{"compound": "Si(111), with one H on each top Si atom", "system": "ordered monolayer of the alkene C4H8 (Si-H* + R-CH=CH2 → Si-CH2CH2R*, R = ethyl), 5.21 molecules per nm², 2 per cell", "method": "r²SCAN+rVV10 on rev-vdW-DF2 geometries", "remark": "this kind of calculation missed its lab check; such changes were mostly too negative", "vacuum level shift ΔE_vac on coating, excluding band bending [eV]": -0.90}
{"compound": "asymmetrical [110] tilt boundary (-1 1 11)∥(-7 7 5) (55.9° misorientation) in NiAl with the CsCl structure", "method": "r²SCAN + Landauer transport", "remark": "this method missed its lab check on pure metals' clean boundaries; a form of nearly equal energy has another resistance", "specific resistance [fΩ m²]": 0.769, "1 − T̄ for electrons incident from the (-1 1 11) grain (T̄ = mean transmission probability) [%]": 41.7, "1 − T̄ for electrons incident from the (-7 7 5) grain (T̄ = mean transmission probability) [%]": 46.5, "Landauer conductance per unit area [×10¹⁵ S/m²]": 0.5735}
{"compound": "slab model of the orthorhombic Pca21 Hf0.5Zr0.5O2 (111) surface (free-standing, 5 cation layers)", "system": "polarization along c, alternating Hf/Zr cation planes, biaxially strained by +3%, bare surfaces", "method": "r²SCAN+rVV10", "remark": "the same calculation in HSE06 missed its lab check; the k-mesh can miss a band edge", "ionization energy from the bulk VBM at the positive polar surface [eV]": 6.80, "IE from the bulk valence band edge (P⁻ face) [eV]": 7.33}
{"compound": "reaction cyclo[C(CHCH3)CHCHCHCHCH]* → cyclo[C(CHCH2)CHCHCHCHCH]* + H* on Ru(0001) precovered with 2.0 CN per nm²", "system": "surface cell area 1.02 nm²", "method": "rev-vdW-DF2", "remark": "not checked against measurements", "reaction energy with each species adsorbed separately [eV]": -0.33}
{"compound": "gas-phase dissociation SnCl2(OEt)⁺ → SnCl2⁺ + OEt", "method": "ωB97M-V//ωB97X-D3(BJ)", "remark": "not checked against measurements; a structure keeps a stray imaginary mode; the ion is at best metastable", "D(0 K) [eV]": 3.01}
{"compound": "zinc-blende GaAs", "space_group": "F-43m", "system": "interstitial B, charge +1, no free-carrier scattering, 1e20 defects/cm³", "method": "r²SCAN + T-matrix and Boltzmann transport", "remark": "this method missed its lab check on dopants that give free carriers; the defect's scattering is probably a little low", "average phonon-defect scattering rate at 0.5 THz [ns⁻¹]": 0.046, "average phonon-defect scattering rate at 1 THz [ns⁻¹]": 1.3, "average phonon-defect scattering rate at 1.5 THz [ns⁻¹]": 38, "average phonon-defect scattering rate at 2 THz [ns⁻¹]": 80, "average phonon-defect scattering rate at 3 THz [ns⁻¹]": 61, "average phonon-defect scattering rate at 4 THz [ns⁻¹]": 56}
{"compound": "interfacial Mo at coincident Ru(0001)/low-quartz SiO2(0001) (O-terminated)", "system": "on the most open Ru position, 1 solute per 0.82 nm², 13:4 surface-cell ratio, 13.9° in-plane rotation, SiO2 under -0.9% and -0.9% strain", "method": "DFT-r2SCAN", "remark": "not checked against measurements; an idealized interface, with no sites tried inside the SiO2", "ΔE_seg (bulk Ru substitutional reference, negative = exothermic segregation) [eV]": -1.01}
{"compound": "a single Cu adatom on Cu(111) with Mg in a quarter of its top layer", "method": "transition-state theory on PBEsol with r²SCAN+rVV10's prefactor", "remark": "not checked against measurements; the added element's arrangement is assumed", "adatom hop rate per path along the easy diffusion direction at 25 °C [s⁻¹]": 40, "adatom hop rate per path along the easy diffusion direction at 100 °C [s⁻¹]": 7000, "adatom hop rate per path along the easy diffusion direction at 250 °C [s⁻¹]": 2.5e+06, "adatom hop rate per path along the easy diffusion direction at 400 °C [s⁻¹]": 6.6e+07}
{"compound": "wurtzite ZnO(10-10) (initially clean) at a coverage of 3.0 HF/nm²", "system": "1.34 nm² surface cell", "method": "r²SCAN+rVV10", "nbb,broken per simulation cell": 0.0}
{"compound": "CH3NH2* → CH3* + NH2* on Rh(111)", "method": "r²SCAN+rVV10//rev-vdW-DF2", "remark": "not checked against measurements; the slab's lower magnetic state isn't used", "reaction energy with each species adsorbed separately [eV]": -0.01}
{"compound": "(0001) surface of β-Si3N4 with 6.0 OH and 6.0 NH groups per square nanometre", "system": "tetrakis(tert-butoxo)hafnium adsorbed, 1.50 nm² supercell, gas pressure 10 Pa", "method": "transition-state theory on HSE06-D3(BJ)//r²SCAN+rVV10", "remark": "not checked against measurements; the slab has a lower form", "log10 of the fractional coverage of physisorbed or chemisorbed intact molecules in equilibrium with the gas at 250 °C, not counting reactions": -7.8}
{"compound": "amorphous ternary oxide containing indium and zinc in a mole ratio of 1 to 3", "system": "H atom (of a hydroxyl; nearest O at 0.976 and 1.77 Å; its O has Zn at 2.09 Å (which has 4 O), In at 2.24 Å (6 O), In at 2.26 Å (6 O)) at interstitial H (charge -1; as a hydroxyl; nearest metals Zn at 2.2 Å, Zn at 2.3 Å, In at 2.5 Å, In at 2.6 Å and In at 2.6 Å)", "method": "HSE06 on r²SCAN geometries", "remark": "such values missed their lab check, which had only other elements; a learned potential made the glass; it may ionize in a larger cell; metals trap two of the electrons, and in HSE06 such forms are almost never as stable as charge +1; includes a lasting rearrangement of the glass", "²H quadrupole coupling C_Q (eQV_zz/h) [MHz]": 0.252, "EFG asymmetry parameter η": 0.03}
{"compound": "adsorbed Si monomer on the clean (001) surface of beta-Mo2N", "method": "r²SCAN+rVV10", "remark": "this method missed its lab check on barriers; the slab's magnetism may be an artefact", "adatom migration barrier for hopping in the most favourable direction [eV]": 1.579}
{"compound": "the reaction SiClF3* → SiF3* + Cl* on Si-terminated NbSi2(10-12)", "method": "optB88-vdW//rev-vdW-DF2", "remark": "the same calculation in rev-vdW-DF2 missed its lab check", "Ea from the adsorbed reactant [eV]": 0.49, "transition-state energy referenced to the vapour-phase reactant [eV]": 0.13}
{"compound": "the reaction cyclo[CH(SiI3)CHCHCHCH]* → (Cp)* + SiI3* on Si-terminated C54-TiSi2(111)", "method": "optB88-vdW//rev-vdW-DF2", "remark": "the same calculation in rev-vdW-DF2 missed its lab check; a lower path, on which other bonds change too, may exist", "Ea from the adsorbed reactant [eV]": 0.85, "transition-state energy referenced to the vapour-phase reactant [eV]": -0.27}
{"compound": "wurtzite GaN with Be on 8.33% of the cation sites and Si on 8.33% of the cation sites", "system": "stress-free, one quasi-random Ga40Be4Si4N48 cell", "method": "DFT-PBEsol", "remark": "not checked against measurements", "unit-cell edge length a [Å]": 3.134, "cell parameter c [Å]": 5.109}
{"compound": "the gas-phase dissociative electron attachment e⁻ + ZrCpMe3 → ZrMe3 + Cp⁻", "method": "B2GP-PLYP-D3(BJ)//ωB97X-D3(BJ)", "remark": "not checked against measurements", "thermochemical onset at 0 K [eV]": 2.81}
{"compound": "the gas-phase dissociative electron attachment e⁻ + MoCpCl(CO)2 → MoCl(CO)2 + Cp⁻", "method": "ωB97M-V//ωB97X-D3(BJ)", "remark": "not checked against measurements; a ground state's spin is unsure", "thermochemical onset at 0 K [eV]": 2.19}
{"compound": "tetragonal P4mm BaTiO3(001) ferroelectric capacitor with Pt(001) electrodes under short-circuit boundary conditions", "system": "13 cation planes thick, ending in BaO, fcc Pt strained to fit the film, abrupt single-domain model", "method": "TASK on r²SCAN+rVV10 geometries", "remark": "not checked against measurements", "internal electric field along the film normal (positive along the polarization) [MV/cm]": 2.0}
{"compound": "the gas-phase dissociative electron attachment e⁻ + SiH2Et2 → SiHEt2⁻ + H", "method": "CCSD(T)//ωB97X-D3(BJ)", "remark": "not checked against measurements", "thermochemical onset at 0 K [eV]": 2.88}
{"compound": "amorphous Al2O3 with 7.2 OH/nm²", "system": "full inhibitor layer of (dimethylamino)dimethyl(3,3,3-trifluoropropyl)silane (bound by SiMe2(C2H4CF3)(NMe2) + H* → SiC5H10F3* + C2H7N), inhibitor coverage 1.8 nm⁻² (molecules), 1.11 nm² cell", "method": "r²SCAN+rVV10", "remark": "this method missed its lab check on layers' densities and losses; one patch of a glass that a learned potential made; the slab has a lower form", "layer-averaged reaction energy per molecule [eV]": -1.33, "reaction energy for reinstating the most weakly bound molecule in the layer [eV]": -1.35}
{"compound": "amorphous In-Ga-Zn-O (In:Ga:Zn = 3:1:1)", "system": "O atom (bonded to 1 Ga and 2 Zn at 1.79 to 1.94 Å) (the higher in coupling of 2 such), pristine, quenched model 4", "method": "DFT-r2SCAN", "remark": "such values missed their lab check; a learned potential made the glass; the sign means little, as η is near 1", "¹⁷O quadrupole coupling C_Q (eQV_zz/h) [MHz]": 4.88, "EFG asymmetry parameter η": 0.93}
{"compound": "S-substitutional Bi in freestanding ML 2H-WS2", "method": "dielectric-dependent range-separated hybrid r²SCAN", "upper limit of the stable charge-state range [e]": 1, "lower limit of the stable charge-state range [e]": -1}
{"compound": "wurtzite GaN alloyed with B at 8.33% of the cation sites", "system": "(0001) growth plane, +1% biaxial strain, one quasi-random Ga44B4N48 simulation cell, free of domain walls", "method": "r²SCAN+rVV10", "remark": "not checked against measurements", "C11 [GPa]": 365, "C12 [GPa]": 124, "C13 [GPa]": 99, "C33 [GPa]": 399, "C44 [GPa]": 105}